Computed values

At the optB88-vdW//rev-vdW-DF2 level, CH3CO(a) → CH3C(a) + O(a) on the Ru(0001) facet (remark: not checked against measurements) shows a reaction energy at infinite separation of the adsorbed species of -1.17 eV.

At the HSE06 hybrid DFT level, B_i diffusion in Si2N2O (Cmc2_1) (path: the lowest for long-range travel within one plane, charge -1) (remark: not checked against measurements) shows a lowest principal value of the migration dipole tensor, P_saddle − ⟨P_ground⟩ with the ground state averaged over its orientations (positive when it dilates the lattice) of -8.4 eV, a second-largest eigenvalue of the migration dipole tensor P_sad − ⟨Pgs⟩, ground state averaged over its orientations, positive sign for dilation of -5.6 eV and a maximum eigenvalue of the elastic dipole difference P_saddle − ⟨Pgs⟩, with ⟨ ⟩ the average over orientations (positive = expansive) of 7.2 eV.

According to RPBE//rev-vdW-DF2, NO adsorbed on Si-terminated PtSi(011) (axes b < a < c) (remark: the same calculation in rev-vdW-DF2 missed its lab check) has an energy of adsorption (negative = exothermic) of -0.83 eV and an energy of formation from NH3(g), H2O(g) and H2(g) of 3.27 eV.

According to r2SCAN+rVV10, WF6 adsorbed on bare CoSi2(111), ending in a Si-Co-Si trilayer (coverage 0.91 per nm², reacted: split into WF5 (on Co and Si) and F (on Si), 1 W-F bond opened) (remark: not checked against measurements; other products may be lower) has an E_ads for reactive adsorption from the gas phase (negative if exothermic) of -1.99 eV.

At the LAK on r2SCAN geometries level, a Ga atom (bonded to 4 O; 3.14 Å from the defect) at interstitial H (charge -1; as H on metal; nearest metals In at 1.8 Å, Ga at 2.7 Å, Zn at 2.8 Å, Ga at 3.1 Å and In at 3.3 Å) in low-density amorphous structure of InGaZnO4 at 4.75 grams per cubic centimetre (remark: such values missed their lab check; a learned potential made the glass; usually not the lowest form at this charge) shows a C_Q (e²qQ/h) of ⁷¹Ga of -10.7 MHz.

According to transition-state theory on optB88-vdW//r2SCAN+rVV10, the reaction MoCl5 → MoCl4* + Cl* at a full inhibitor layer of diethyl sulfide (bound by Et2S → C2H5S* + C2H5*; 2.7 per nm²) on clean W(110) (10 Pa gas pressure, 1.48 nm² cell) (remark: not checked against measurements; from a constrained structure, not a true saddle; the inhibitors move aside, over an unknown barrier; with estimated vibrations) has a kB T² d ln k/dT for the reaction from the adsorbed state at 400 °C of 0.96 eV, a lg(k/s⁻¹) for the reaction starting from the adsorbed state, 400 °C of 6.0, a log kb (base 10, backward reaction, s⁻¹) at 400 °C of 11.8 and a log10 of the one-way (forward) rate per site in s⁻¹ at 400 °C, with no reverse reaction of 4.1.

According to ωB97M-V//ωB97X-D3(BJ), the gas-phase protolysis SiH2I2 + N2H4 → SiHI2NHNH2 + H2 (remark: this method missed its lab check on activation energies) has a ΔH‡ (298 K, singlet path, vs. separated reactants) of 126.0 kJ/mol.

According to ωB97M-V//ωB97X-D3(BJ), gaseous CF3C≡CH (name: 3,3,3-trifluoropropyne) (remark: not checked against measurements; unsure, as CCSD(T) disagrees; the ion is at best metastable) has an anion vertical detachment energy of 1.40 eV.

At the PBEsol on HSE06 geometries level, Ti_i in β-Si3N4 (P6_3/m) (charge +1, spin 3/2, about S6 symmetry, nucleus: Ti with 6 N at 2.43 Å, part of the defect and with the most spin) (remark: transition-metal guests' couplings missed their lab check; much of the isotropic part may be the PAW potential's error; the orbital term is left out, and may be large) shows an isotropic part of the ⁴⁷Ti hyperfine tensor of -1.24 MHz.

At the PBE0-D3(BJ)//ωB97X-D3(BJ) level, the gas-phase dissociative ionization e⁻ + ZrCl(OMe) → ZrCl⁺ + OCH3 + 2 e⁻ (remark: not checked against measurements; a ground state's spin is unsure) shows a 0 K thermochemical threshold energy of 11.64 eV.

According to harmonic transition-state theory on RPBE//rev-vdW-DF2, SiHOCH3* dissociation into CH3O* + SiH* on the silicon-terminated (210) surface of HfSi (b < c < a setting) has a log₁₀ of the forward rate constant kf (s⁻¹) at 200 °C of 10.3, a log₁₀ of the forward rate constant kf (s⁻¹) at 300 °C of 10.9, a log₁₀ of the forward rate constant kf (s⁻¹) at 400 °C of 11.2 and a log10(k_rev/s⁻¹) at 300 °C, per site at unit coverages of 9.1.

According to rev-vdW-DF2, AlFI* ⟶ AlF* + I* at the Al-terminated (110) facet of γ-phase TiAl has an Al–I distance in the transition state, breaking bond of 3.12 Å, an abs(ν_imag) at the TS, rigid slab of 32 cm^-1, a net atomic Bader charges summed over the adsorbate in the transition state of -0.82 e and a zero-point energy correction to the forward activation energy of -0.01 eV.

At the r2SCAN+rVV10 level, (benzene)(1,3-cyclohexadiene)ruthenium adsorbed on amorphous SiO2 with 2.1 OSiMe3 and 2.1 OH per nm² (coverage 0.69 per nm², intact) (remark: not checked against measurements; one small patch, and a learned potential made the glass; the surface is metastable, as it has a lower form) shows an adsorption energy, defined as E(adsorbate/surface) − E(surface) − E(free adsorbate) of -0.78 eV.

At the r2SCAN meta-GGA level, an extra Mo atom in amorphous HfAl2O5 (charge +5, Fermi level at mid-gap, mean over cells' lowest sites) (remark: not checked against measurements; a learned potential made the glass) shows an incorporation energy with respect to bulk Mo of 3.46 eV and a dissolution energy with respect to a free Mo atom of -2.16 eV.

At the RPBE//rev-vdW-DF2 level, Al(C2H5)2F adsorbed on the Al/Ir-terminated IrAl(110) surface (remark: the same calculation in rev-vdW-DF2 missed its lab check on binding energies) shows a Gibbs free energy change on adsorption (harmonic) at 200 °C and 10 Pa of 0.57 eV, a Gibbs free energy change on adsorption (harmonic) at 300 °C and 10 Pa of 0.88 eV and a Gibbs free energy change on adsorption (harmonic) at 400 °C and 10 Pa of 1.18 eV.

At the r2SCAN+rVV10//rev-vdW-DF2 level, CuI on Cu(111) (remark: the same calculation in rev-vdW-DF2 missed its lab check) shows an energy of adsorption (negative = exothermic) of -3.13 eV and a formation energy w.r.t. Cu(s) + HI(g) + H2(g) of -1.12 eV.